Simulation summary

1. Ru/o-Hf0.5Zr0.5O2/Ru stack in short circuit ((111)-oriented Pca2_1 film, (0001)-oriented metal), 6 cation planes thick, ordered alloy, hcp Ru strained to fit the film, abrupt single-domain model, polarization counted from cubic fluorite, with Mo in place of the metal of the electrode's first plane at its top interface, polarized toward the top interface: PBEsol on r2SCAN+rVV10 geometries (remark: the same calculation in HSE06 missed its lab check) Schottky barrier for electrons ΦBn (P away from the contact) 1.51 eV, electron barrier Φe at the interface with positive bound polarization charge 1.10 eV, p-type SBH (polarization away from the interface) 2.51 eV, hole barrier height for polarization directed toward the interface 2.92 eV
2. shorted metal-ferroelectric-metal structure of Pca2_1 Hf0.5Zr0.5O2(001) with Ti-terminated TiN(111) as top and bottom electrodes, 8 cation planes thick, ordered alloy, rock-salt TiN strained to fit the film, abrupt single-domain model, polarization counted from cubic fluorite, with Sc in place of all the outermost cations and 1/2 O removed for each outermost cation at its top interface, polarized toward the top interface: LDA on r2SCAN+rVV10 geometries (remark: the same calculation in HSE06 missed its lab check; a band edge may be pinned at the Fermi level; electrons in the film probably pin an interface's barrier; the film became distorted at an interface) Schottky barrier for electrons ΦBn (P away from the contact) 0.66 eV, electron barrier Φe at the interface with positive bound polarization charge 0.29 eV, p-type SBH (polarization away from the interface) 3.31 eV, hole barrier height for polarization directed toward the interface 3.68 eV